r2SCAN meta-GGA predicts that Sn$_6$Cu$_4$AuCo in #12 has a lattice constant a of 12.54 Å, a lattice constant b of 4.119 Å, a lattice constant c of 8.764 Å, a density of 8.965 g/cm³, a mean distance to the nearest neighbour of 2.549 Å and a β of the conventional cell of 90.58 °. PET-OMat-S (machine-learned potential) gives the PdZrSi (10-10) surface in #189 (11.4 Å film) a surface energy of 2.04 J/m².